crystal	symmetry	case	theory	lattice contribution to the thermal conductivity [W m⁻¹ K⁻¹]	kL (no isotope scattering) [W m⁻¹ K⁻¹]	lattice thermal conductivity at a grain size of 100 nm [W m⁻¹ K⁻¹]	lattice thermal diffusivity αL [mm²/s]	isochoric heat capacity Cv [MJ/(m³ K)]	heat-capacity-weighted anharmonic linewidth (% of frequency)
trigonal Ni2PdF6	P-31m	at 300 kelvin	r²SCAN+U	9.9	10	6.4	3.4	2.94	1.4